Simulation summary

The (101) surface of BaAl2Te4 (P4/nbm) (10.5 Å film) was studied in HISS (remark: doubtful: the cells may differ in a second way, such as a distortion that only some of them made, so their differences needn't come from the stated change), where its E_vac − E_CBM equals 3.35 eV.

The (110) face of cubic Cs2GeBr6 (Fm-3m) (slab thickness = 11.3 Å) was studied in HSE03, where its E_vac − E_CBM equals 4.95 eV.

Within LDA, the (010) face of orthorhombic BaHOBr (Pnma) (slab thickness = 4.3 Å) is found to have an E_vac − E_CBM of 2.53 eV.

Within HISS, the (100) face of tetragonal InAl2NP2 (I-4m2) (slab thickness = 7.5 Å) is found to have an E_vac − E_CBM of 3.72 eV.

Within WC, the (101) surface of SrB2C2 (I4/mcm) (8.9 Å film) is found to have an E_vac − E_CBM of 3.16 eV.

The (010) face of monoclinic WSb2S (C2/m) (slab thickness = 4.8 Å) was studied in r²SCAN+SOC, where its E_vac − E_CBM equals 3.83 eV.

The (110) face of cubic Fr2NiCl6 (Fm-3m) (slab thickness = 14.5 Å) was studied in r2SCAN, where its E_vac − E_CBM equals 6.06 eV.

Within EV93, the (11-20) surface of HgZn4Se2Te3 (R3m) (8.5 Å film) is found to have an E_vac − E_CBM of 3.33 eV.

An isolated sheet of indium(III) chloride was studied in r2SCAN, where its E_vac − E_CBM equals 3.96 eV.

The (100) face of monoclinic Ga3Al2P5 (C2) (slab thickness = 4.3 Å) was studied in r2SCAN, where its E_vac − E_CBM equals 4.20 eV.

An isolated sheet of rhombohedral Ga2SeS (R3m) (4 ML) was studied in r²SCAN+D3(BJ) (remark: doubtful), where its E_vac − E_CBM equals 3.57 eV.

The (010) face of orthorhombic copper(III) oxide (Fdd2) (slab thickness = 8.9 Å) was studied in r2SCAN, where its E_vac − E_CBM equals 6.75 eV.

Within r2SCAN, a (001) film of ZnWO4 (about 8 Å thick ({101} on the underlying tetragonal axes)) is found to have an E_vac − E_CBM of 4.95 eV.

Within r2SCAN, the (100) face of tetragonal SrTe3 (P-421m) (slab thickness = 3.9 Å) is found to have an E_vac − E_CBM of 3.76 eV.

Within r2SCAN, the (110) surface of Zn3S2Se (Cmc21) (3.8 Å film) is found to have an E_vac − E_CBM of 2.89 eV.

A sheet of AuInTe2 was studied in vdW-DF-C09, where its E_vac − E_CBM equals 3.86 eV.

Within HSE12, a (11-20) film of Li2TlAsI6 (about 11 Å thick (on the ordered crystal's own axes), with Cl for the outermost I) (remark: doubtful: a label or description may not fit the structure that was computed) is found to have an E_vac − E_CBM of 4.02 eV.

The (10-10) face of hexagonal cesium manganese bromide (P63/mmc) (slab thickness = 6.5 Å) was studied in r²SCAN+rVV10 (remark: not the ground state), where its E_vac − E_CBM equals 2.60 eV.

Within PBEsol, the (100) surface of Ga5N2P3 (Imm2) (3.6 Å film) is found to have an E_vac − E_CBM of 3.69 eV.

Within r2SCAN, an isolated sheet of rhombohedral NbS2H (R3m) (1L) is found to have an E_vac − E_CBM of 4.26 eV.

The (110) face of tetragonal magnesium tin nitride (I-42d) (slab thickness = 8.5 Å) was studied in r2SCAN, where its E_vac − E_CBM equals 4.27 eV.

Within SCAN+rVV10, the (100) face of orthorhombic SrMg2O3 (Immm) (slab thickness = 10.0 Å) is found to have an E_vac − E_CBM of 1.90 eV.

Within r2SCAN, the (010) surface of In3GaPSb3 (Cm) (4.4 Å film) is found to have an E_vac − E_CBM of 3.64 eV.

Within N12, the Te_S defect (next to 3 Zr) in a sheet of HfZr3S8 (1 in every 24 substituted) is found to have an E_vac − E_CBM of 5.06 eV.